optB88-vdW run on Zr2HfSe3Te3, As replacing Te (site 3 of 3) in a sheet, 1-in-9 replacement (remark: doubtful: it includes the strain energy of another functional's geometry) finished: substitution energy = 0.77 eV
r²SCAN run on rock salt SnSe, Lu replacing Sn, 1-in-16 replacement (remark: doubtful) finished: substitution energy = -3.02 eV